DFT-PBEsol predicts that In3AsSb2 [Imm2] (at 4 GPa) has a unit-cell parameter a of 4.408 Å, a b of 13.22 Å, a c lattice constant of 6.209 Å, a calculated density of 6.085 g/cm³, a ⟨d<sub>NN</sub>⟩ of 2.639 Å and a min. As–1NN distance of 2.579 Å.

DFT-PBEsol gives Ir2PtPdSi4 [Pm] (-3.6% biaxial strain in the (001) plane) a unit-cell parameter a of 5.227 Å, a b of 3.397 Å, a c lattice constant of 6.235 Å, a calculated density of 11.97 g/cm³, a ⟨d<sub>NN</sub>⟩ of 2.385 Å and a min. Pt–1NN distance of 2.380 Å.

DFT-PBEsol gives cubic GeSe a unit-cell parameter a of 5.554 Å, a calculated density of 5.877 g/cm³, a ⟨d<sub>NN</sub>⟩ of 2.777 Å, a min. Se–1NN distance of 2.777 Å and a longest Se–neighbour distance in the first coordination sphere of 2.777 Å. Experimentally, GeSe (Fm-3m) has a = 5.73 Å (high-temperature cubic B1). Experimentally, GeSe (orthorhombic, Pnma) has a density of 5.6 g/cm³ (298 K).

DFT-PBE gives NbVZn<sub>6</sub> [P4/mmm, No. 123] a unit-cell parameter a of 3.884 Å, a c lattice constant of 7.731 Å, a calculated density of 7.635 g/cm³, a ⟨d<sub>NN</sub>⟩ of 2.711 Å, a min. V–1NN distance of 2.699 Å and a longest V–neighbour distance in the first coordination sphere of 2.746 Å.

DFT-PBEsol gives Al2NP [R3m] a unit-cell parameter a of 3.447 Å, a c lattice constant of 17.44 Å, a calculated density of 2.747 g/cm³ and a ⟨d<sub>NN</sub>⟩ of 2.027 Å.

PBE+U predicts that RbSrVO<sub>4</sub> [P2<sub>1</sub>2<sub>1</sub>2<sub>1</sub>, No. 19] has a unit-cell parameter a of 5.991 Å, a b of 7.709 Å and a c lattice constant of 10.18 Å.

DFT-PBEsol gives MnZnAl4Te8 [C2] (-1% biaxial strain in the (001) plane) a unit-cell parameter a of 13.33 Å, a b of 5.831 Å, a c lattice constant of 11.87 Å, a calculated density of 4.993 g/cm³, a ⟨d<sub>NN</sub>⟩ of 2.635 Å and a min. Mn–1NN distance of 2.665 Å.

DFT-PBEsol gives BaCl<sub>2</sub> [P-62m, No. 189] a unit-cell parameter a of 7.978 Å, a c lattice constant of 4.582 Å, a calculated density of 4.107 g/cm³ and a ⟨d<sub>NN</sub>⟩ of 3.108 Å. In experiments on it, a = 8.113, c = 4.675 Å (hexagonal). In experiments on BaCl2 (Pnma), the density is 3.9 g/cm³ (given as relative density).

DFT-PBEsol gives rock-salt CsCl [Fm-3m] (-1% uniaxial strain along [111]) a unit-cell parameter a of 6.895 Å, a calculated density of 3.412 g/cm³, a ⟨d<sub>NN</sub>⟩ of 3.448 Å, a min. Cs–1NN distance of 3.448 Å, a longest Cs–neighbour distance in the first coordination sphere of 3.448 Å and an average Poisson strain of 0.384 %. In the lab, unstrained CsCl (halite type, Fm-3m) shows a density of 3.23 g/cm³ (high-temperature phase). In the lab, unstrained CsCl (β (B1), Fm-3m) shows a = 7.1 Å (above 730 K).

DFT-PBEsol gives GeSi<sub>2</sub> [P-3m1, No. 164] (biaxially strained by +2% in the (0001) plane) a unit-cell parameter a of 3.973 Å, a c lattice constant of 9.447 Å, a calculated density of 3.312 g/cm³, a ⟨d<sub>NN</sub>⟩ of 2.375 Å, a min. Si–1NN distance of 2.352 Å and a longest Si–neighbour distance in the first coordination sphere of 2.421 Å.

DFT-r2SCAN gives Hf<sub>2</sub>P [P-62m, No. 189] (biaxially strained by +1.5% in the (0001) plane) a unit-cell parameter a of 7.161 Å, a c lattice constant of 3.649 Å, a calculated density of 11.93 g/cm³, a ⟨d<sub>NN</sub>⟩ of 2.694 Å, a min. P–1NN distance of 2.579 Å and a longest P–neighbour distance in the first coordination sphere of 2.931 Å.

DFT-PBEsol gives PdNi<sub>3</sub>Ge<sub>4</sub> [Pm, No. 6] (uniaxially strained by -2.25% along [001]) a unit-cell parameter a of 5.445 Å, a b of 3.510 Å, a c lattice constant of 5.744 Å, a calculated density of 8.668 g/cm³, a ⟨d<sub>NN</sub>⟩ of 2.360 Å and a min. Pd–1NN distance of 2.418 Å.